Calculated properties

lead fluorobromide (PbBrF) (space group P4/nmm) was studied in DD-r2SCANH with spin-orbit coupling, where its DD-r2SCANH minimum direct gap minus fundamental gap equals 0.00 eV.
Within DD-r2SCANH with spin-orbit coupling, AgCuGa$_2$Se$_4$ (space group I-4) is found to have a DD-r2SCANH minimum direct gap minus fundamental gap of 0.00 eV.
Within DD-r2SCANH with spin-orbit coupling, indium monosulfide (InS) (space group P6$_3$/mmc) is found to have a DD-r2SCANH minimum direct gap minus fundamental gap of 0.00 eV.
Within DD-r2SCANH with spin-orbit coupling, InAlP$_2$ (space group P-4m2) is found to have a DD-r2SCANH minimum direct gap minus fundamental gap of 0.26 eV.
Within DD-r2SCANH with spin-orbit coupling, K$_2$SnSi$_3$O$_9$·H$_2$O (space group P2$_1$2$_1$2$_1$) is found to have a DD-r2SCANH minimum direct gap minus fundamental gap of 0.00 eV.
Within DD-r2SCANH with spin-orbit coupling, LaYTi2O5S2 (space group I4mm) is found to have a DD-r2SCANH minimum direct gap minus fundamental gap of 0.00 eV.
Within DD-r2SCANH with spin-orbit coupling, PbAs$_2$O$_6$ (space group P-31m) is found to have a DD-r2SCANH minimum direct gap minus fundamental gap of 0.37 eV.
CsScP$_2$Se$_6$ (space group P312) was studied in DD-r2SCANH with spin-orbit coupling, where its DD-r2SCANH minimum direct gap minus fundamental gap equals 0.10 eV.
MgZnF$_4$ (space group Cmmm) was studied in DD-r2SCANH with spin-orbit coupling, where its DD-r2SCANH minimum direct gap minus fundamental gap equals 0.10 eV.
Within DD-r2SCANH with spin-orbit coupling, yttrium orthoaluminate (YAlO$_3$) (space group Pnma) is found to have a DD-r2SCANH minimum direct gap minus fundamental gap of 0.00 eV.
Within DD-r2SCANH with spin-orbit coupling, TlBiTiSnO6 (space group R3m) is found to have a DD-r2SCANH minimum direct gap minus fundamental gap of 0.02 eV.
zirconium germanate (ZrGeO$_4$) (space group I4$_1$/amd) was studied in DD-r2SCANH with spin-orbit coupling, where its DD-r2SCANH minimum direct gap minus fundamental gap equals 0.00 eV.
Within DD-r2SCANH with spin-orbit coupling, CdInGaGeN$_4$ (space group Pc) is found to have a DD-r2SCANH minimum direct gap minus fundamental gap of 0.00 eV.
Within DD-r2SCANH with spin-orbit coupling, rhombohedral tungsten disulfide is found to have a DD-r2SCANH minimum direct gap minus fundamental gap of 0.58 eV.
AlSiP (space group P3m1) was studied in DD-r2SCANH, where its DD-r2SCANH minimum direct gap minus fundamental gap equals 1.04 eV.
Within DD-r2SCANH with spin-orbit coupling, MgZnSi$_2$As$_4$ (space group I-4) is found to have a DD-r2SCANH minimum direct gap minus fundamental gap of 0.00 eV.
Within DD-r2SCANH with spin-orbit coupling, SnRaF₆ (space group R-3, rhombohedral) is found to have a DD-r2SCANH minimum direct gap minus fundamental gap of 0.03 eV.
Na$_2$SnGeI$_3$Br$_3$ (space group R3) was studied in DD-r2SCANH with spin-orbit coupling, where its DD-r2SCANH minimum direct gap minus fundamental gap equals 0.00 eV.
defect chalcopyrite HgGa2S4 (space group I-4) was studied in DD-r2SCANH with spin-orbit coupling, where its DD-r2SCANH minimum direct gap minus fundamental gap equals 0.00 eV.
Within DD-r2SCANH, scandium aluminate perovskite (space group Pnma) is found to have a DD-r2SCANH minimum direct gap minus fundamental gap of 0.17 eV.
Within DD-r2SCANH with spin-orbit coupling, Mg$_3$CdTe$_4$ (space group P-43m) is found to have a DD-r2SCANH minimum direct gap minus fundamental gap of 0.00 eV.
Within DD-r2SCANH with spin-orbit coupling, CoSbSe (space group P2$_1$3) is found to have a DD-r2SCANH minimum direct gap minus fundamental gap of 0.17 eV.
Within DD-r2SCANH with spin-orbit coupling, LiGaTiGeO6 (space group P1) is found to have a DD-r2SCANH minimum direct gap minus fundamental gap of 0.29 eV.
Within DD-r2SCANH with spin-orbit coupling, chalcopyrite zinc silicon phosphide is found to have a DD-r2SCANH minimum direct gap minus fundamental gap of 0.00 eV.